Simulation summary

formula  space group  system  functional  remark  tensile surface stress averaged over directions [N/m]
CoO6Sr2Te (011)  P21/c  terminated by a half-occupied layer of Co, with O beneath  r2SCAN+U  -  -0.6
RhSiTe (001)  P21/c  Te-terminated, with Si beneath  r2SCAN meta-GGA  -  0.1
AgGe2PdSr (001)  I-4m2  terminated by a half-occupied layer of Sr, with Ge beneath  r2SCAN meta-GGA  -  0.1
YSi  P21/m  (001) surface, ending in Y over Si  r2SCAN meta-GGA  -  0.9
Ti4ON3  Pm-3m  (110) surface, ending in half a plane of Ti2N2 over Ti2ON  r2SCAN meta-GGA  -  2.6
orthorhombic PtSi (001)  Pnma  Si-terminated, with Pt beneath  r2SCAN meta-GGA  -  2.0
AuIn2Pt (10-11)  P-3m1  terminated by a half-occupied layer of Pt, with In beneath  r2SCAN meta-GGA  -  0.3
monoclinic BaBiO3  C2/m  (20-1) surface, ending in half a plane of Bi over O  r2SCAN meta-GGA  -  0.7
triclinic Ag2Mo2O7 (010)  -  O-terminated, with O and Ag beneath  r2SCAN meta-GGA  -  1.0
BaPdTe (0001)  P63/mmc  terminated by a half-occupied layer of Ba, with PdTe beneath  r2SCAN+rVV10  The ionisation energy lies outside the usual range, so it may be wrong  0.2
anti-K2NiF4-type Br2K4O (110)  -  terminated by a half-occupied layer of K, with K2OBr2 beneath  r2SCAN+rVV10  -  0.1
KY(SeO3)2  Pnma  (100) surface, ending in Se over O, 2 O and Y  r2SCAN meta-GGA  -  0.9
SnNb5Se8  C2/m  (010) surface, ending in SnNb5Se8 over SnNb5Se8  r2SCAN meta-GGA  -  0.0
B2 RuAl  Pm-3m  (110) surface, ending in RuAl over RuAl  r2SCAN meta-GGA  -  3.3
O3SnTi (011)  P21/m  Sn-terminated, with O beneath  r2SCAN+rVV10  -  0.9
Ni2TaTe3 (20-1)  P21/m  Te-terminated, with Te, Ni, TaTe and Ni beneath  r2SCAN+rVV10  -  0.3
Au3MgPd4 (101)  I4/mmm  terminated by a half-occupied layer of Au, with Pd, Au, Pd and Mg beneath  r2SCAN meta-GGA  -  1.4
HgTe (10-12)  P3221  Te-terminated, with Hg3Te beneath  r2SCAN+rVV10  -  0.3
triclinic Al11Mn4 (100)  -  terminated by a half-occupied layer of Al, with Al and 2 Al beneath  r2SCAN meta-GGA  -  0.4
La2O7Ti2 (110)  Cmc21  O-terminated, with Ti and O beneath  r2SCAN meta-GGA  -  1.4
LaP2Rh2 (101)  P4/nmm  terminated by a half-occupied layer of La, with RhP beneath  r2SCAN meta-GGA  -  1.6
Co3Ga2Zn (001)  P4/mmm  terminated by a half-occupied layer of Zn, with Co beneath  r2SCAN meta-GGA  -  2.3
S7Sb2Zr2 (010)  Imm2  S-terminated, with Sb and 2 S beneath  r2SCAN+rVV10  -  0.8
AgCuPO4  Pbca  (001) surface, ending in Ag over O  r2SCAN meta-GGA  -  0.7